1. TiCo₂Si₂ (space group I4/mmm, no. 139): PET-OMat-S (machine-learned potential) VRH shear modulus G 74.62 GPa, Young's modulus (Voigt–Reuss–Hill average) 195.9 GPa, c11 248.8 GPa, c12 135.7 GPa, c13 124.8 GPa, c33 302.0 GPa
2. Zn₃Cd₂STe₄ (space group R3m, no. 160): Stillinger-Weber (force field) VRH shear modulus G 21.23 GPa, Young's modulus (Voigt–Reuss–Hill average) 56.09 GPa, c11 78.63 GPa, c12 38.04 GPa, c13 36.49 GPa, c33 91.98 GPa